Calculated properties

Formula & Space group & System & Method & Remark & Result \\
\hline
BiTeBr on MoTe2 & - & - & HSE06 with a spin-orbit shift & unreliable, as it has next to no gap & calculated lower sheet's gap 1.367 eV; calculated upper sheet's gap 1.226 eV \\
PuPtIn & P-62m & - & DFT (r2SCAN) & - & field gradient Vzz (In) 1.52 ×10²¹ V/m²; quadrupole coupling size (In) 28.4 MHz; highest NQR line (In) 4.65 MHz \\
Lu$_2$ZrO$_5$ & Cmcm & niobium replacing zirconium & r²SCAN with HSE06 band edges & - & zero phonon line (hole capture at charge 0) 4.22 eV \\
V$_4$Mn$_3$Co & Pmmm & - & r²SCAN + SOC & - & orbital moments (spins along b, Co) 0.027 μB \\
Ti$_3$Co$_2$Ni & P-3m1 & - & r²SCAN + SOC & - & magnetic anisotropy constant -0.046 MJ/m³; magnetic anisotropy energy -0.0077 meV per magnetic atom \\
CrPt$_9$Sn$_2$ & P4/mmm & - & r²SCAN + SOC & - & magnetic anisotropy constant 3.65 MJ/m³; magnetic anisotropy energy 4.3 meV per magnetic atom; magnetic anisotropy field 45 T; magnetic hardness parameter 10.59; bound on the energy product 8 kJ/m³ \\
ordered FeGa$_{0.5}$Al$_{0.5}$ & P4/mmm & - & DFT (r2SCAN) & - & nearest neighbours (Fe–Fe) 2.60 Å; nearest neighbours (Al–Al) 2.61 Å; nearest neighbours (Ga–Ga) 2.61 Å \\
SrAu$_2$O$_4$ & I4$_1$/a & - & DFT (r2SCAN) & - & field gradient Vzz (Au) 11.4 ×10²¹ V/m²; field gradient's asymmetry (Au) 0.62 \\
RbAu$_2$PS$_4$ & I222 & - & r²SCAN+rVV10 & - & field gradient Vzz (Au) -45.8 ×10²¹ V/m²; field gradient's asymmetry (Au) 0.23 \\
Sc$_7$CCl$_{12}$ & R3 & - & hybrid DFT (HSE06) & - & calculated band gap 0.3 eV \\
FrRb$_2$PtO$_4$ & Immm & - & r²SCAN + SOC & - & orbital moments (spins along a, Pt) -0.002 μB; orbital moments (spins along a, O) 0.029 μB; orbital moments (spins along b, O) 0.001 μB \\
CoFeSe$_4$ & P2$_1$/c & - & r²SCAN + SOC & - & magnetic anisotropy constant 0.10 MJ/m³; magnetic anisotropy energy 0.064 meV per magnetic atom \\
Sc$_3$ZrCo$_8$ & R3m & - & r²SCAN + SOC & - & orbital moments (spins along c, Zr) -0.020 μB; orbital moments (spins along a, Zr) -0.021 μB \\
SbTe & P-3m1 & p-type carriers & HSE06 + SOC & - & Seebeck coefficient at 900 K (doping 1e+21 per cm³) 53 μV/K \\
AgBO$_2$ & Cc & cadmium replacing silver, chemical potential limit: equilibrium with host decomposition phases & r²SCAN with HSE06 band edges & - & formation energy with Fermi level at valence band top (charge +1) 0.63 eV \\
VCr$_2$Pd$_9$ & P4/mmm & - & r²SCAN + SOC & - & orbital moments (spins along c, Cr) 0.011 μB; orbital moments (spins along a, V) 0.004 μB; orbital moments (spins along a, Cr) 0.010 μB \\
Ba$_2$Y$_2$O$_5$ & C2/m & manganese replacing yttrium & r²SCAN with HSE06 band edges & further charges may be stable & transition level above valence band (+2/+1) 1.16 eV; transition level below conduction band (+2/+1) 3.19 eV \\
Ba$_2$CaPt$_7$B$_2$ & R-3m & - & DFT (r2SCAN) & - & field gradient Vzz (B) -0.24 ×10²¹ V/m²; quadrupole coupling size (B) 0.234 MHz; highest NQR line (B) 0.117 MHz \\
Y$_6$OsCl$_{10}$ & P-1 & - & r²SCAN+rVV10 & - & energy above hull 34 meV/atom; cohesive energy 5.00 eV/atom; density 3.86 g/cm³; formation energy with spin-orbit coupling -2.189 eV/atom \\
CuInTe$_2$ & I-42d & interstitial hydrogen atom & DD-RSH-CAM & - & transition level above valence band (+1/-1) 0.67 eV; transition level below conduction band (+1/-1) 0.68 eV \\
a-Sb$_{26}$Te$_{74}$ (at.%) & - & - & r²SCAN+rVV10 & a learned potential made the glass; this method failed its lab check; its conductivities tend to be low & Allen-Feldman thermal conductivity at 300 K 0.161 W/(m K); thermal diffusivity at 300 K 0.140 mm²/s \\
NbV$_6$Ru$_5$ & Cmmm & - & r²SCAN + SOC & - & magnetic anisotropy constant 0.045 MJ/m³; magnetic anisotropy energy 0.0076 meV per magnetic atom \\
RbPuV2O8 & C2/m & - & hybrid DFT (HSE06) & - & calculated band gap 2.6 eV \\
Ba2ZnBiP & P21/m & - & HSE06 + SOC & - & undoped Seebeck coefficient (best conducting, 300 K) 838 μV/K; undoped Seebeck coefficient (second, 300 K) -198 μV/K \\
Al0.75Ga0.25P0.4375Sb0.5625/AlAs0.3125Sb0.6875 on InP(001) & - & - & HSE06 + SOC & the electron barrier from the first layer into the second and hole barrier from the first layer into the second missed their lab checks & electron barrier from the first layer into the second 0.052 eV \\
hexagonal SrNiO3 & P63/mmc & holes & HSE06 + SOC & - & Seebeck coefficient at 600 K (doping 1e+18 per cm³) 830 μV/K; Seebeck coefficient at 600 K (doping 1e+19 per cm³) 632 μV/K; Seebeck coefficient at 600 K (doping 1e+20 per cm³) 435 μV/K; Seebeck coefficient at 600 K (doping 1e+21 per cm³) 245 μV/K \\
Ag$_7$AuF$_{12}$ & Immm & - & DFT (r2SCAN) & - & field gradient Vzz (Au) -14.1 ×10²¹ V/m²; field gradient's asymmetry (Au) 0.26; quadrupole coupling size (Au) 187 MHz; highest NQR line (Au) 94.4 MHz \\
Ta4PtC2 & Cmcm & - & DFT (r2SCAN) & - & field gradient Vzz (Pt) 25.2 ×10²¹ V/m²; field gradient's asymmetry (Pt) 0.45; field gradient's asymmetry (C) 0.33 \\
IrAuSn$_4$ & P4/mmm & - & DFT (r2SCAN) & - & quadrupole coupling size (Au) 29.4 MHz; highest NQR line (Au) 14.7 MHz \\
Mn$_2$RuIr & P4/mmm & - & DFT (r2SCAN) & - & field gradient's asymmetry (Mn) 0.71; field gradient Vzz (Ru) 2.47 ×10²¹ V/m² \\
MnPtAl & P63/mmc & - & r²SCAN + SOC & - & magnetic anisotropy constant 1.03 MJ/m³; magnetic anisotropy energy 0.29 meV per magnetic atom; magnetic anisotropy field 2.5 T; magnetic hardness parameter 1.10; bound on the energy product 214 kJ/m³ \\
MnRhSbO$_6$ & C2/c & - & r²SCAN+U & - & electrons per atom (filled shells, Sb 5p) 1.0; band centre from the Fermi level (filled shells, Sb 5p) -5.88 eV; electrons per atom (filled shells, O 2p) 4.9; band centre from the Fermi level (filled shells, O 2p) -3.83 eV \\